DFT results

* Ni2Ru [C2/m]: r²SCAN Ni 3d orbital occupancy per atom 8.8, band center ε_3d − E_F of occupied Ni states -2.22 eV, Ru 4d orbital occupancy per atom 7.3, band center ε_4d − E_F of occupied Ru states -3.39 eV
* intermetallic NiCu₂Al₃ [P4/mmm]: r²SCAN Ni 3d orbital occupancy per atom 9.0, band center ε_3d − E_F of occupied Ni states -2.64 eV, Cu 3d orbital occupancy per atom 9.7, band center ε_3d − E_F of occupied Cu states -4.50 eV, Al 3p orbital occupancy per atom 2.5, band center ε_3p − E_F of occupied Al states -4.80 eV
* La₂C₂Te [C2/c]: r²SCAN La 5d orbital occupancy per atom 1.9, band center ε_5d − E_F of occupied La states -3.11 eV, La 4f orbital occupancy per atom 0.2, band center ε_4f − E_F of occupied La states -2.27 eV, C 2p orbital occupancy per atom 3.0, band center ε_2p − E_F of occupied C states -4.43 eV
* MgSrB₂O₅ [P2₁/c]: r²SCAN B 2p orbital occupancy per atom 1.1, band center ε_2p − E_VBM of occupied B states -4.24 eV, O 2p orbital occupancy per atom 5.1, band center ε_2p − E_VBM of occupied O states -2.48 eV
* sodium thallium cerium sulfide NaTlCeS₃ [P2₁/m]: r²SCAN+rVV10 Tl 6s orbital occupancy per atom 1.8, band center ε_6s − E_VBM of occupied Tl states -3.77 eV, Tl 6p orbital occupancy per atom 1.0, Ce 5d orbital occupancy per atom 2.1, Ce 4f orbital occupancy per atom 1.0, band center ε_4f − E_VBM of occupied Ce states -1.14 eV
* calcium manganese tantalum nitride CaMnTa₂N₄ [Cmcm]: r²SCAN Mn 3d orbital occupancy per atom 5.5, band center ε_3d − E_F of occupied Mn states -3.29 eV, Ta 5d orbital occupancy per atom 3.1, band center ε_5d − E_F of occupied Ta states -4.76 eV, N 2p orbital occupancy per atom 4.3, band center ε_2p − E_F of occupied N states -5.33 eV
* CsK2HgF6 [P21/c]: r²SCAN F 2p orbital occupancy per atom 5.7, band center ε_2p − E_VBM of occupied F states -2.07 eV
* intermetallic Au₄In [C2/m]: r²SCAN Au 5d orbital occupancy per atom 9.7, band center ε_5d − E_F of occupied Au states -4.58 eV, In 5s orbital occupancy per atom 1.3, band center ε_5s − E_F of occupied In states -6.23 eV, In 5p orbital occupancy per atom 2.4, band center ε_5p − E_F of occupied In states -4.29 eV